When monoclinic Tl2ZrSe3 (P21/m) is calculated with r2SCAN+rVV10, the volume is 28 Å³ per atom.
We ran DFT-r2SCAN on rhombohedral Cu3Cr9Se16 (R3m) and found that its volume is 20 Å³ per atom.